Calculated properties

Si–O bond cleavage in Si(OH)3-OSi(OH)3 (a cluster model of SiO2) by HF2⁻ in aqueous solution, 4 further explicit waters, etchant at 1 mol/L, associative path by PBE0-D3(BJ)/SMD//B3LYP-D4 (remark: this method missed its lab check) → largest free energy barrier at 25 °C measured from the reactants or any preceding minimum 49.0 kJ/mol, log10 of the reaction rate per bond in 1/s from the Eyring equation at 25 °C with 1 M etchant 4.2
Si–O bond cleavage in Si(OSiH3)F2-OSiH3 (a cluster model of SiO2) by HF in aqueous solution, 2 further explicit waters, etchant at 1 mol/L, associative path by PBE0-D3(BJ)/SMD//B3LYP-D4 (remark: this method missed its lab check; rough, as its top isn't a saddle) → largest free energy barrier at 25 °C measured from the reactants or any preceding minimum 46.3 kJ/mol, log10 of the reaction rate per bond in 1/s from the Eyring equation at 25 °C with 1 M etchant 4.7
Si–O bond cleavage in Si(OSiH3)3-OH (a cluster model of SiO2) by HF in aqueous solution, 3 further explicit waters, etchant at 1 mol/L, associative path by DLPNO-CCSD(T)/CBS//B3LYP-D4 plus ωB97M-V/SMD solvation (remark: this method missed its lab check) → largest free energy barrier at 25 °C measured from the reactants or any preceding minimum 73.2 kJ/mol, log10 of the reaction rate per bond in 1/s from the Eyring equation at 25 °C with 1 M etchant 0.0
the aqueous cleavage of the Si-Si bond of Si(OH)3-SiH3 (a cluster model of silicon) by HF, no further explicit waters, etchant at 1 mol/L, direct path with no adduct by r2SCAN-D4/SMD//B3LYP-D4 (remark: this method missed its lab check) → largest free energy barrier at 25 °C measured from the reactants or any preceding minimum 140.4 kJ/mol, log10 of the reaction rate per bond in 1/s from the Eyring equation at 25 °C with 1 M etchant -11.8
Si–O cleavage reaction of Si(OH)3-OH with NH2O⁻ (solvent: water), 3 further explicit waters, etchant at 1 mol/L, associative path by ωB97M-V/SMD//B3LYP-D4 (remark: this method missed its lab check) → largest free energy barrier at 25 °C measured from the reactants or any preceding minimum 70.2 kJ/mol, log10 of the reaction rate per bond in 1/s from the Eyring equation at 25 °C with 1 M etchant 0.5, log k2 (Eyring, per bond, k2 in M⁻¹ s⁻¹, 25 °C, infinite dilution) 5.7
Y–O bond cleavage in YCl2(H2O)-OY(OH)2(H2O) (a cluster model of Y2O3) by HCl in aqueous solution, 3 further explicit waters, etchant at 1 mol/L, its parts already together, an alternative to the lowest path found, a path on which the metal first binds the new group by LC-ωPBE-D3(BJ)/SMD//B3LYP-D4 (remark: this method missed its lab check; the metal has fewer neighbors than in many solids, so may react far more easily than its film; the metal may hold too few waters; ωB97M-V's barriers on metals are below measured ones; forms with a further bridge, which can be much lower, were left out) → largest free energy barrier at 25 °C measured from the reactants or any preceding minimum 64.2 kJ/mol
Si–N bond rupture upon HF attack on the silicon nitride model compound Si(NH2)3-NHSi(NH2)3 in aqueous media, 3 further explicit waters, etchant at 1 mol/L, an alternative to the lowest path found, associative path by PBE0-D3(BJ)/SMD//B3LYP-D4 (remark: this method missed its lab check; ωB97M-V's Si-N barriers are far below those from measured etch rates) → largest free energy barrier at 25 °C measured from the reactants or any preceding minimum 57.7 kJ/mol
the aqueous oxidation of the Si-Si bond of SiH(SiH3)(OH)-SiH3 (a cluster model of silicon) by H2O2, 3 further explicit waters, etchant at 1 mol/L, one-step oxidation by PBE0-D3(BJ)/SMD//B3LYP-D4 (remark: this method missed its lab check; a lower path may exist) → largest free energy barrier at 25 °C measured from the reactants or any preceding minimum 95.0 kJ/mol, log10 of the reaction rate per bond in 1/s from the Eyring equation at 25 °C with 1 M etchant -3.9
the aqueous cleavage of the Si-O bond of Si(CH3)3-OSiH3 (a cluster model of a low-k organosilicate) by acid hydrolysis with H3O⁺, 3 further explicit waters, etchant at 1 mol/L, an alternative to the lowest path found, associative path by r2SCAN-D4/SMD//B3LYP-D4 (remark: this method missed its lab check; probably too high, as the hydronium must stay beside the bond) → largest free energy barrier at 25 °C measured from the reactants or any preceding minimum 105.6 kJ/mol
aqueous cleavage of the Si-Si bond of SiH(NH2)2-SiH3 (a cluster model of silicon-rich nitride) by HF2⁻, 3 further explicit waters, etchant at 1 mol/L, associative path by ωB97M-V/C-PCM//B3LYP-D4 (remark: this method missed its lab check; probably overstates the barrier, as another protonated group would leave first) → largest free energy barrier at 25 °C measured from the reactants or any preceding minimum 53.8 kJ/mol, log10 of the reaction rate per bond in 1/s from the Eyring equation at 25 °C with 1 M etchant 3.4
aqueous-phase hydrolysis of the Ga-P linkage by water in the Ga(OH)2(H2O)-PH2 cluster representing GaP, 4 further explicit waters, in pure water, hydrolysis by PBE0-D3(BJ)/SMD//B3LYP-D4 (remark: this method missed its lab check; the metal has fewer neighbors than in many solids, so may react far more easily than its film; the metal may hold too few waters; ωB97M-V's barriers on metals are below measured ones) → largest free energy barrier at 25 °C measured from the reactants or any preceding minimum 63.0 kJ/mol, per-bond log10 TST rate (rate in s⁻¹) in water alone at T = 25 °C 1.8
aqueous Si–O hydrolysis (cluster: Si(OSiH3)F2-OSiH3, model for: SiO2, reagent: H2O, assisting species: H3PO4), 3 further explicit waters, etchant at 1 mol/L, an alternative to the lowest path found, associative path by LC-ωPBE-D3(BJ)/SMD//B3LYP-D4 (remark: this method missed its lab check) → largest free energy barrier at 25 °C measured from the reactants or any preceding minimum 66.6 kJ/mol
aqueous Si-Si bond oxidation with H2O2 as the oxidant in the SiH2(OH)-Si(GeH3)3 cluster used to model SiGe, 3 further explicit waters, etchant at 1 mol/L, multistep oxidation by ωB97M-V/SMD//B3LYP-D4 (remark: this method missed its lab check) → largest free energy barrier at 25 °C measured from the reactants or any preceding minimum 97.7 kJ/mol, log10 of the reaction rate per bond in 1/s from the Eyring equation at 25 °C with 1 M etchant -4.3, log k2 (Eyring, per bond, k2 in M⁻¹ s⁻¹, 25 °C, infinite dilution) -4.3
aqueous cleavage of the Si-O bond of Si(CH3)3-OSi(OH)3 (a cluster model of a silylated oxide or low-k film) by water (helped by F⁻), 3 further explicit waters, etchant at 1 mol/L, direct path with no adduct by PBE0-D3(BJ)/SMD//B3LYP-D4 (remark: this method missed its lab check) → largest free energy barrier at 25 °C measured from the reactants or any preceding minimum 114.7 kJ/mol, log10 of the reaction rate per bond in 1/s from the Eyring equation at 25 °C with 1 M etchant -7.3
aqueous-phase reaction between OH⁻ and SiH2(OSiH3)–OSiH3 (hydrogen silsesquioxane cluster model) that breaks the Si–O bond, 3 further explicit waters, etchant at 1 mol/L, associative path by PBE0-D3(BJ)/SMD//B3LYP-D4 (remark: this method missed its lab check) → largest free energy barrier at 25 °C measured from the reactants or any preceding minimum 42.4 kJ/mol, log10 of the reaction rate per bond in 1/s from the Eyring equation at 25 °C with 1 M etchant 5.4
aqueous cleavage of the Zr-O bond of Zr(OH)3-OSi(OH)3 (a cluster model of a silicate of Zr) by water, 3 further explicit waters, in pure water, hydrolysis by ωB97M-V/C-PCM//B3LYP-D4 (remark: this method missed its lab check; the metal has fewer neighbors than in many solids, so may react far more easily than its film; the metal may hold too few waters; ωB97M-V's barriers on metals are below measured ones; forms with a further bridge, which can be much lower, were left out) → largest free energy barrier at 25 °C measured from the reactants or any preceding minimum 63.8 kJ/mol, per-bond log10 TST rate (rate in s⁻¹) in water alone at T = 25 °C 1.6
aqueous cleavage of the Si-O bond of Si-OH at a corner of the cube Si8O12, whose other corners bear H (a cluster model of SiO2) by HF, 3 further explicit waters, etchant at 1 mol/L, associative path by LC-ωPBE-D3(BJ)/SMD//B3LYP-D4 (remark: this method missed its lab check) → largest free energy barrier at 25 °C measured from the reactants or any preceding minimum 52.1 kJ/mol, log10 of the reaction rate per bond in 1/s from the Eyring equation at 25 °C with 1 M etchant 3.7
the aqueous cleavage of the Si-N bond of Si(NH2)2(OH)-NHSiH3 (a cluster model of silicon nitride) by HF2⁻, 3 further explicit waters, etchant at 1 mol/L, an alternative to the lowest path found, associative path by r2SCAN-D4/SMD//B3LYP-D4 (remark: this method missed its lab check; ωB97M-V's Si-N barriers are far below those from measured etch rates) → largest free energy barrier at 25 °C measured from the reactants or any preceding minimum 74.8 kJ/mol
aqueous acid attack by H3O⁺ on cluster-modeled SiCN (Si(CH3)3-NHSiH3) with hydrolytic Si-N bond rupture, 3 further explicit waters, etchant at 1 mol/L, an alternative to the lowest path found, direct path with no adduct by ωB97M-V/C-PCM//B3LYP-D4 (remark: this method missed its lab check; ωB97M-V's Si-N barriers are far below those from measured etch rates) → largest free energy barrier at 25 °C measured from the reactants or any preceding minimum 37.6 kJ/mol
B–N bond cleavage in B(OH)2-NHSiH3 (a cluster model of SiBN) by HF in aqueous solution, 3 further explicit waters, etchant at 1 mol/L, an alternative to the lowest path found, associative path by DLPNO-CCSD(T)/CBS//B3LYP-D4 plus ωB97M-V/SMD solvation (remark: this method missed its lab check) → largest free energy barrier at 25 °C measured from the reactants or any preceding minimum 83.7 kJ/mol
Si-Si bond-breaking attack of NH2O⁻(aq) on the SiH2(SiH3)-SiH3 cluster model of silicon, 3 further explicit waters, etchant at 1 mol/L, an alternative to the lowest path found, associative path by PBE0-D3(BJ)/SMD//B3LYP-D4 (remark: this method missed its lab check) → largest free energy barrier at 25 °C measured from the reactants or any preceding minimum 79.2 kJ/mol
the aqueous cleavage of the Si-C bond of Si(OH)2F-CH3 (a cluster model of a low-k organosilicate) by OH⁻, 3 further explicit waters, etchant at 1 mol/L, associative path by ωB97M-V/C-PCM//B3LYP-D4 (remark: this method missed its lab check) → largest free energy barrier at 25 °C measured from the reactants or any preceding minimum 132.6 kJ/mol, log10 of the reaction rate per bond in 1/s from the Eyring equation at 25 °C with 1 M etchant -10.4
reaction of the F⁻ anion with Si(OH)2F–OSiH3 (model compound for SiO2) that cleaves the Si–O linkage in water, 3 further explicit waters, etchant at 1 mol/L, associative path by ωB97M-V/C-PCM//B3LYP-D4 (remark: this method missed its lab check) → largest free energy barrier at 25 °C measured from the reactants or any preceding minimum 51.3 kJ/mol, log10 of the reaction rate per bond in 1/s from the Eyring equation at 25 °C with 1 M etchant 3.8
aqueous cleavage of the Si-Si bond of Si(AsH2)(SiH3)(OH)-SiH3 (a cluster model of silicon with arsenic) by F⁻, 3 further explicit waters, etchant at 1 mol/L, associative path by LC-ωPBE-D3(BJ)/SMD//B3LYP-D4 (remark: this method missed its lab check) → largest free energy barrier at 25 °C measured from the reactants or any preceding minimum 91.6 kJ/mol, log10 of the reaction rate per bond in 1/s from the Eyring equation at 25 °C with 1 M etchant -3.3